Compound, Case, Functional, Remark, Initial-state Zn 1s core-level binding energy shift relative to the Zn average in the defect-free film [eV], "ΔE_B(Zn 1s, initial state) with respect to the same site in the defect-free cell [eV]"
amorphous In-Zn-O with In:Zn = 1:5, "Zn atom (neighbours O at 1.88, 2.03 and 2.20 Å; H at 1.56 Å; nearest metal Zn at 2.59 Å; 1.56 Å from the defect) at an O vacancy holding one H (charge -1; as H on metal; the missing O was bonded to 1 In and 3 Zn; nearest metals Zn at 1.6 Å, Zn at 1.9 Å, In at 2.1 Å, Zn at 2.5 Å and Zn at 3.1 Å)", r2SCAN, "not checked against measurements; a learned potential made the glass; it may ionize in a larger cell; metals trap two of the electrons, and in HSE06 such forms are almost never as stable as charge +1; without the cell's charged background, about 0.2 eV higher per unit of positive charge; with the core hole its sign may differ", 0.71, 0.16